[MS2] Fe3GeHf3Pb2 in P-6 (remark: doubtful): near-Fermi-level density of states (DOS, window half-width ≈ 0.4 eV) = 0.540 states/eV per atom, spin polarisation near the Fermi level = -38.11 %
[PBEsol] NiFe in Fmmm, Cu substituting for Ni (next to 7 Fe and 5 Ni), 6.25% Cu: near-Fermi-level density of states (DOS, window half-width ≈ 0.4 eV) = 0.966 states/eV per atom, spin polarisation near the Fermi level = -32.40 %, total spin moment m_s of the cell = 49.43 μB, highest spin moment of any atom = 2.591 μB
[PBEsol] CaF2-type Ga2Pt (remark: doubtful): near-Fermi-level density of states (DOS, window half-width ≈ 0.4 eV) = 0.356 states/eV per atom
[PBE] Ti2Ag in I4/mmm, neutral Ag vacancy, 27-atom cell: near-Fermi-level density of states (DOS, window half-width ≈ 0.4 eV) = 0.817 states/eV per atom
[LDA] Ga2InN3 in P21/m (remark: doubtful): near-Fermi-level density of states (DOS, window half-width ≈ 0.4 eV) = 0.014 states/eV per atom
[PBE] Sn3SiGe4 in P3m1, neutral Ge vacancy (site 2 of 4), 32-atom cell: near-Fermi-level density of states (DOS, window half-width ≈ 0.4 eV) = 0.217 states/eV per atom
[PBEsol] C5Si4Ta in P3m1, neutral silicon self-interstitial, 40-atom simulation cell: near-Fermi-level density of states (DOS, window half-width ≈ 0.4 eV) = 0.205 states/eV per atom
[r²SCAN+rVV10] MoTaS2Se2 in P-6m2, I substituting for S, 1 in 8: near-Fermi-level density of states (DOS, window half-width ≈ 0.4 eV) = 0.253 states/eV per atom
[PBE] khatyrkite (Al2Cu), zinc on the aluminum site, substituted fraction x = 1/16: near-Fermi-level density of states (DOS, window half-width ≈ 0.4 eV) = 0.360 states/eV per atom
[r²SCAN+rVV10] Pb2Pd3As in R-3m, neutral As vacancy, 24-atom cell: near-Fermi-level density of states (DOS, window half-width ≈ 0.4 eV) = 0.433 states/eV per atom
[PBEsol] CGe4Si in P3m1, neutral silicon on the carbon site, 24-atom simulation cell: near-Fermi-level density of states (DOS, window half-width ≈ 0.4 eV) = 0.117 states/eV per atom
[r2SCAN] PbGe in F-43m: near-Fermi-level density of states (DOS, window half-width ≈ 0.4 eV) = 0.154 states/eV per atom